Calculated properties

| formula | symmetry | case | functional | result | experiment |
|---|---|---|---|---|---|
| CuGeO3 | I41/amd | - | r²SCAN+U+rVV10 | magnetization M 0.00 μB/atom | - |
| 1T-IrTe2 | - | - | r²SCAN+D4 | incompressibility 61 GPa | bulk modulus 126 GPa |
| Cu(NO3)2 | P41212 | (001) surface | r²SCAN+U+rVV10 | valence band maximum below the vacuum level 8.22 eV | - |
| Ba4Sc3TcO12 | R-3m | - | DFT-r2SCAN | magnetization M 0.00 μB/atom | - |
| KCa2YTe4 | Cmmm | - | DFT-HSE06 | computed smallest valence-to-conduction band separation at the same k-point 2.11 eV; computed band gap including spin-orbit coupling 1.82 eV | - |
| RaZn7Sc16O32 | P-43m | - | r²SCANh | mean atomic volume 12.2 Å^3/atom | - |
| Pt2BiSb | Pmma | - | r²SCAN+rVV10 | theoretical density 13.81 g/cc; energy above the convex hull of competing phases 7 meV per atom; cohesive energy of the solid 4.74 eV atom⁻¹; DOS at the Fermi level 0.45 per eV per atom | - |
| TiTaTe4 | P2/m | - | r²SCAN+rVV10 | magnetization M 0.00 μB/atom | - |
| ScTe3 | P21/m | - | r²SCAN+D4 | exfoliation energy 17.2 meV Å⁻² | - |
| Ge2TeSe | R3m | (11-20) surface | DFT-r2SCAN | surface energy γ 0.34 J m-2 | - |
| LiSrCaZnPN4 | P21 | - | DFT-r2SCAN | computed smallest valence-to-conduction band separation at the same k-point 2.44 eV; computed band gap including spin-orbit coupling 2.28 eV | - |
| AcInO3 | Pnma | (001) surface | DFT-r2SCAN | surface energy γ 1.21 J m-2 | - |